DFT results

## Ir₃Co (Pmmm), Ru-on-Co substitution, Ru doping level: 25%
LDA results
N(E) within ~0.4 eV of EF: 1.110 states/eV per atom
spin polarization near EF: -2.49 %
net μ_spin per cell: 1.742 Bohr magnetons
largest atomic spin magnetic moment: 0.902 Bohr magnetons

## TiCoSi (P6̄2m), Hf-on-Ti substitution, 1-in-9 replacement
r2SCAN+SOC results
remark: doubtful: the average over energy may be far from the value at the Fermi level itself, and can even change the other way
N(E) within ~0.4 eV of EF: 0.623 states/eV per atom

## CdSn3Te4 (P4/mmm), Sb substituting for Sn (site 1 of 2), 1 in 12
r2SCAN results
remark: doubtful
N(E) within ~0.4 eV of EF: 0.203 states/eV per atom

## Ca2Ni4AlSi3 (P-4m2), neutral H interstitial, 30-atom cell
MVS results
N(E) within ~0.4 eV of EF: 0.575 states/eV per atom

## Zr₅RuSb₃ (P6₃/mcm), Si-on-Sb substitution, 1-in-12 replacement
r2SCAN results
N(E) within ~0.4 eV of EF: 0.643 states/eV per atom

## BaSrPt₂In₄ (P1̄)
LDA results
N(E) within ~0.4 eV of EF: 0.425 states/eV per atom

## Sc₆Te₂Se (C2/m)
SG4 results
N(E) within ~0.4 eV of EF: 0.892 states/eV per atom

## Ta₃Si₅C₈ (Pm)
HSE06 results
N(E) within ~0.4 eV of EF: 0.266 states/eV per atom

## Hf₂Zr₂N₃ (Cm)
r2SCAN results
remark: doubtful: this method may have relaxed the cell to another structure than the given one
N(E) within ~0.4 eV of EF: 0.410 states/eV per atom

## Pd₆SnTe₂ (P6̄2m), P-on-Te substitution, 1-in-6 replacement
AM05 results
N(E) within ~0.4 eV of EF: 0.431 states/eV per atom

## Sr₂CoO₂Br₂ (I4/mmm), Cl-on-O substitution, 1-in-10 replacement
r2SCAN results
N(E) within ~0.4 eV of EF: 0.130 states/eV per atom
spin polarization near EF: -61.01 %
net μ_spin per cell: 13.17 Bohr magnetons
largest atomic spin magnetic moment: 2.396 Bohr magnetons

## HfTiIr₂Co₂Zn₂ (P4̄m2), neutral Co vacancy, calculated in a cell of 32 atoms
PBEsol results
N(E) within ~0.4 eV of EF: 0.455 states/eV per atom

## Ta₄CuTe₄Se₄ (I4̄m2), neutral interstitial B, calculated in a cell of 26 atoms
BEEF-vdW results
N(E) within ~0.4 eV of EF: 0.405 states/eV per atom

## C11b Cr2Al (I4/mmm), In substituting for Al, 1 in 9
r2SCAN results
remark: doubtful: the average over energy may be far from the value at the Fermi level itself, and can even change the other way
N(E) within ~0.4 eV of EF: 0.722 states/eV per atom

## Hf₄PtSe₆Te₄ (P3m1), P-on-Te substitution (site 4 of 4), P doping level: 25%
rVV10 results
N(E) within ~0.4 eV of EF: 0.312 states/eV per atom

## TaIr (Pmma), Nb substituting for Ta (site 2 of 2), 8.33% Nb
r2SCAN results
N(E) within ~0.4 eV of EF: 0.731 states/eV per atom

## Mg3Zn8Sn (P3m1), neutral Zn-on-Mg antisite (next to 3 Mg, 1 Sn and 12 Zn), 36-atom cell
r2SCAN results
N(E) within ~0.4 eV of EF: 0.267 states/eV per atom

## Co₅Ir₇ (Cmmm)
AM05 results
N(E) within ~0.4 eV of EF: 1.332 states/eV per atom
spin polarization near EF: -8.82 %
largest atomic spin magnetic moment: 1.405 Bohr magnetons

## Ta₄AlC₃ MAX phase, F-on-C substitution (site 2 of 2), F doping level: 4.17%
r2SCAN results
N(E) within ~0.4 eV of EF: 0.301 states/eV per atom

## MgNi₂AsO₆ (R3), neutral native Mg interstitial, calculated in a cell of 40 atoms
LDA results
remark: doubtful
N(E) within ~0.4 eV of EF: 0.305 states/eV per atom
spin polarization near EF: 18.21 %
net μ_spin per cell: 10.05 Bohr magnetons
largest atomic spin magnetic moment: 1.289 Bohr magnetons

## Ti8C4O3 (C2/m)
r2SCAN+SOC results
N(E) within ~0.4 eV of EF: 0.410 states/eV per atom

## Ba2Pt3PdZn4 (P-4m2)
HSE06 results
N(E) within ~0.4 eV of EF: 0.268 states/eV per atom

## LaAu₂Ge₂ (I4/mmm), neutral La vacancy, calculated in a cell of 25 atoms
HSE06 results
N(E) within ~0.4 eV of EF: 0.269 states/eV per atom

## Zr4O (R-3), Cl substituting for O (site 1 of 2), 1 in 6
HSE06 results
N(E) within ~0.4 eV of EF: 0.455 states/eV per atom